When Be on Al's site next to Si on Al's site in wurtzite AlN [P63mc] (charge 0, C1 symmetry) is calculated with HSE06 at r2SCAN's lattice, the mean Si–N distance (defect Si to 4 N neighbours) is 1.776 Å and the mean Be–N distance (defect Be to 3 N neighbours) is 1.797 Å.